According to DFT (r2SCAN), a Zn atom (bonded to 4 O; to 3 O without the defect; 2.56 Å from the defect) at interstitial H (charge -1; as a hydroxyl; nearest metals Zn at 2.6 Å, Zn at 2.6 Å, Zn at 2.6 Å, Ga at 2.7 Å and Zn at 2.7 Å) in amorphous InGaZnO_x (In/Ga/Zn molar ratio 1/3/6) (remark: not checked against measurements; a learned potential made the glass; metals trap two of the electrons, and in HSE06 such forms are almost never as stable as charge +1; includes a lasting rearrangement of the glass; without the cell's charged background, about 0.2 eV higher per unit of positive charge; with the core hole its sign may differ) has an initial-state Zn 1s binding energy relative to the average for zinc in the defect-free film of -0.40 eV and a Zn 1s binding energy shift without final-state effects, relative to the same atom in the absence of the defect of -0.69 eV.